Within DFT-PBE, Ti$_{2}$CGe MAX phase (-1.5% uniaxial strain parallel to [0001]) (remark: doubtful: it includes the strain energy of another functional's geometry) is found to have a ΔE vs. the undeformed cell of 5.426 meV per atom.
tetragonal Sr$_{2}$AsF (space group P4/mmm) ((001) biaxial strain, ε = -2%) was studied in DFT-PBEsol (remark: doubtful), where its ΔE vs. the undeformed cell equals 10.31 meV per atom.
Within PET-OMAD-S (machine-learned potential), rhombohedral MgZnSi$_{2}$O$_{6}$ (space group R3) (-1.2% uniaxial strain parallel to [11-20]) is found to have a ΔE vs. the undeformed cell of 1.408 meV per atom and a tension-positive uniaxial stress of -4.206 GPa.
Within DFT (LDA), rhombohedral sodium bismuth disulfide (NaBiS$_{2}$) (space group R-3m) ((0001) biaxial strain, ε = +0.75%) is found to have a ΔE vs. the undeformed cell of 0.802 meV per atom and an average in-plane stress (σ$_{xx}$ + σ$_{yy}$)/2 (tensile > 0) of 0.735 GPa.
A 2D sheet of ordered W$_{0.5}$Mo$_{0.5}$Te$_{2}$ (under an in-plane biaxial strain of +2%) was studied in SevenNet-l3i5 (machine-learned potential), where its ΔE vs. the undeformed cell equals 6.522 meV per atom and its avg. in-plane σ$_{2D}$ (tension > 0) equals 1.312 N/m.
Within SevenNet-l3i5 (machine-learned potential), orthorhombic ordered Sn$_{0.25}$Si$_{0.75}$C (space group Amm2) (uniaxially strained by +1.6% along [100], zero transverse strain) is found to have a ΔE vs. the undeformed cell of 3.547 meV per atom and a tension-positive uniaxial stress of 5.935 GPa.
cubic TiW (space group Pm-3m) (+1.2% uniaxial strain parallel to [111]) was studied in EAM (force field), where its ΔE vs. the undeformed cell equals 2.291 meV per atom and its tension-positive uniaxial stress equals 3.645 GPa.
Within SCAN, tetragonal Mn$_{2}$FeCo (space group P4/mmm) (uniaxially strained by +2% along [001], zero transverse strain) (remark: doubtful: it includes the strain energy of another functional's geometry) is found to have a ΔE vs. the undeformed cell of -12.57 meV per atom.
A sheet of Sn2SO (-2% biaxial strain in its plane) was studied in PET-MAD-S 1.6+D3(BJ) (machine-learned potential), where its ΔE vs. the undeformed cell equals 4.453 meV per atom and its avg. in-plane σ$_{2D}$ (tension > 0) equals -0.912 N/m.
Within PET-OMAD-S (machine-learned potential), GaAlO3 (space group R3c) (+0.75% biaxial strain in the (10-10) plane) is found to have a ΔE vs. the undeformed cell of 1.383 meV per atom and an average in-plane stress (σ$_{xx}$ + σ$_{yy}$)/2 (tensile > 0) of 3.140 GPa.
A 2D sheet of ZrSSe (under an in-plane biaxial strain of +2%) was studied in optB86b-vdW, where its ΔE vs. the undeformed cell equals 8.073 meV per atom and its avg. in-plane σ$_{2D}$ (tension > 0) equals 1.614 N/m.
Within CHGNet 0.3.0 (machine-learned potential), orthorhombic HfVO$_{4}$ (space group Cmmm) ((001) biaxial strain, ε = -3%) is found to have a ΔE vs. the undeformed cell of 18.94 meV per atom and an average in-plane stress (σ$_{xx}$ + σ$_{yy}$)/2 (tensile > 0) of -9.289 GPa.
Within PET-OMat-S (machine-learned potential), monoclinic ordered In$_{0.5}$Ga$_{0.5}$N (space group Cm) (+0.5% uniaxial strain parallel to [010]) is found to have a ΔE vs. the undeformed cell of 0.221 meV per atom and a tension-positive uniaxial stress of 1.023 GPa.
Within SevenNet-l3i5 (machine-learned potential), orthorhombic RuMnO$_{4}$ (space group Pmmm) ((001)-plane biaxial strain: -3%, cell clamped out of plane) is found to have a ΔE vs. the undeformed cell of 36.07 meV per atom and an average in-plane stress (σ$_{xx}$ + σ$_{yy}$)/2 (tensile > 0) of -20.98 GPa.
tetragonal AuIn (space group P4/mmm) (uniaxially strained by +3% along [001], zero transverse strain) was studied in MACE-MPA-0 (machine-learned potential), where its ΔE vs. the undeformed cell equals 3.649 meV per atom and its tension-positive uniaxial stress equals 1.683 GPa.
Within PET-OMAD-S (machine-learned potential), YTiZr2 (space group P3m1) (-0.5% biaxial strain in the (0001) plane) is found to have a ΔE vs. the undeformed cell of 0.503 meV per atom and an average in-plane stress (σ$_{xx}$ + σ$_{yy}$)/2 (tensile > 0) of -0.718 GPa.
tetragonal Fe$_{7}$PtPd$_{6}$ (space group P4/mmm) ((001) biaxial strain, ε = +1.5%) was studied in EAM (force field), where its ΔE vs. the undeformed cell equals 2.009 meV per atom and its average in-plane stress (σ$_{xx}$ + σ$_{yy}$)/2 (tensile > 0) equals 1.454 GPa.
Ga2O3 (space group R-3) (-2.4% uniaxial strain along [0001]) was studied in DFT-PBE (remark: doubtful: it includes the strain energy of another functional's geometry), where its ΔE vs. the undeformed cell equals 9.583 meV per atom.
Within AM05, cubic perovskite barium zirconium oxide ((001) biaxial strain, ε = +1.5%) is found to have a ΔE vs. the undeformed cell of 6.729 meV per atom and an average in-plane stress (σ$_{xx}$ + σ$_{yy}$)/2 (tensile > 0) of 4.851 GPa.
Within DFT-PBE, rhombohedral perovskite lanthanum aluminum oxide ((0001) biaxial strain, ε = -1%) is found to have a ΔE vs. the undeformed cell of 2.926 meV per atom and an average in-plane stress (σ$_{xx}$ + σ$_{yy}$)/2 (tensile > 0) of -4.243 GPa.
Ge2Si3C3Sn2 (space group R3m) (+2% biaxial strain in the (0001) plane, other dimensions held) was studied in DFT-PBEsol, where its ΔE vs. the undeformed cell equals 10.22 meV per atom and its average in-plane stress (σ$_{xx}$ + σ$_{yy}$)/2 (tensile > 0) equals 4.751 GPa.
Within PET-OMat-S (machine-learned potential), a 2D sheet of TiZrPTe$_{2}$ (ε$_{yy}$ = +4.8%, other strain components zero, y in-plane and ⊥ shortest lattice vector) is found to have a ΔE vs. the undeformed cell of 15.59 meV per atom and a 2D uniaxial stress σ (positive in tension) of 4.142 N/m.
orthorhombic Ga$_{3}$AlN$_{2}$P$_{2}$ (space group Cmm2) ((001)-plane biaxial strain: +3.6%, cell clamped out of plane) was studied in DFT-PBEsol, where its ΔE vs. the undeformed cell equals 30.70 meV per atom and its average in-plane stress (σ$_{xx}$ + σ$_{yy}$)/2 (tensile > 0) equals 8.407 GPa.
Within PET-OMat-S (machine-learned potential), trigonal EuGeN$_{2}$ (space group P3m1) ((0001) biaxial strain, ε = -2%) is found to have a ΔE vs. the undeformed cell of 2.602 meV per atom and an average in-plane stress (σ$_{xx}$ + σ$_{yy}$)/2 (tensile > 0) of -1.356 GPa.
Within DFT-PBE, hexagonal diamond Si (space group P63/mmc) (+1.2% uniaxial strain along [1-100]) is found to have a ΔE vs. the undeformed cell of 1.487 meV per atom and a tension-positive uniaxial stress of 1.948 GPa.
shandite-type Co$_{3}$Sn$_{2}$S$_{2}$ ((11-20) biaxial strain, ε = -1%) was studied in PET-OMat-S (machine-learned potential), where its ΔE vs. the undeformed cell equals 1.964 meV per atom and its average in-plane stress (σ$_{xx}$ + σ$_{yy}$)/2 (tensile > 0) equals -2.016 GPa.
Within DFT-PBE, rhombohedral Cu$_{3}$TeS$_{3}$Cl (space group R3m) ((0001) biaxial strain, ε = +1.6%) is found to have a ΔE vs. the undeformed cell of 2.919 meV per atom and an average in-plane stress (σ$_{xx}$ + σ$_{yy}$)/2 (tensile > 0) of 1.517 GPa.
orthorhombic Ni2Rb3KO4 (space group Amm2, orthorhombic) (+2.4% isotropic strain within the (001) plane) was studied in WC (remark: doubtful: it includes the strain energy of another functional's geometry), where its ΔE vs. the undeformed cell equals 14.23 meV per atom.
Within DFT (LDA), Te (space group Pm-3m) (-2.4% biaxial strain in the (001) plane) (remark: doubtful: it includes the strain energy of another functional's geometry) is found to have a ΔE vs. the undeformed cell of -0.738 meV per atom.
Within GFN1-xTB (tight binding), hexagonal-diamond germanium (+1% uniaxial strain parallel to [11-20]) is found to have a ΔE vs. the undeformed cell of 0.640 meV per atom and a tension-positive uniaxial stress of 0.857 GPa.
tetragonal Pb$_{4}$SnSe$_{5}$ (space group I4/mmm) ((001) biaxial strain, ε = -1.2%) was studied in DFT-PBEsol, where its ΔE vs. the undeformed cell equals 3.992 meV per atom and its average in-plane stress (σ$_{xx}$ + σ$_{yy}$)/2 (tensile > 0) equals -1.926 GPa.
orthorhombic GeSi$_{5}$ (space group Pmma) (uniaxially strained by -2.4% along [010], zero transverse strain) was studied in DFT-PBEsol, where its ΔE vs. the undeformed cell equals 6.856 meV per atom and its tension-positive uniaxial stress equals -4.505 GPa.